Simulation summary

At the r2SCAN level, LaIrZn (P31m, No. 157) shows a unit cell dimension a of 7.302 Å and a cell length c of 4.064 Å.
At the r2SCAN level, Ag2CuSbSe4 (I-42m, No. 121) shows a unit cell dimension a of 5.755 Å and a cell length c of 12.45 Å.
According to r2SCAN, YFe4Sn6 (I-42m, No. 121) has a unit cell dimension a of 6.886 Å, a cell length c of 9.517 Å, a D_calc of 7.539 g/cc, an average nearest-neighbor distance of 2.607 Å and a closest atom–atom distance of 2.415 Å.
At the r2SCAN level, Bi substituting for Ge in Ag2CdGeSe3Te (Cm) (1 in 4) shows a unit cell dimension a of 8.618 Å, a lattice constant b of 8.492 Å, a cell length c of 7.549 Å, an average bond length at the dopant site (4 nearest neighbors) of 2.803 Å and a volume change per atom of 2.575 %.